First-principles data

| formula | space group | functional | remark | avg. Fermi velocity vF [10⁵ m/s] |
|---|---|---|---|---|
| Mn2CoPd | P4/mmm | PBEsol | doubtful | 3.318 |
| InGaNSb | No. 156 | SCAN | doubtful | 4.531 |